{"formula": "Ga2AlAs3", "sg": "Pmm2, orthorhombic", "xc": "DFT-PBEsol", "atomic volume [Å3/atom]": 22.7}
{"formula": "PtPd4Bi", "sg": "C2/m, monoclinic", "xc": "optB86b-vdW", "electronic density of states near the Fermi level (within about 0.4 eV) [states/eV per atom]": 0.776}